First-principles data

Compound	Theory	Energy of the sextet relative to the quartet [kJ/mol]	Energy of the doublet relative to the quartet [kJ/mol]
gaseous RuI3	r2SCAN-D4//PBE0-D3(BJ)	16.8	44.0